Simulation summary

Within HSE06, RuNi2Cu (P-6m2) (remark: doubtful: it includes the strain energy of another functional's geometry) is found to have a heat of formation of 0.23 eV per atom.

Within r2SCAN+SOC, a neutral missing Bi atom in CoCuSnBi (P3m1) (36 atoms per supercell, pure elements as reference) (remark: doubtful: it includes the strain energy of another functional's geometry) is found to have a ΔEf of 2.07 eV.

The (1 0 0) surface of Cs2PtF4Cl2 (I4/mmm) (13.9 Å thick) was studied in HSE12, where its computed band-gap energy equals 4.17 eV.

VRhSb (F-43m) was studied in PBEsol, where its heat of formation equals -0.29 eV per atom.